Computed values

When B2N4ScY [P2/m] is calculated with LDA, the mean distance from the B site to its 6 nearest neighbours is 2.023 Å.